r2SCAN meta-GGA run on Nb2 Pt1 Ta2 (No. 8) finished: average distance d_avg from Nb to the 14 nearest atoms = 3.006 Å, average distance d_avg from Ta to the 14 nearest atoms = 3.008 Å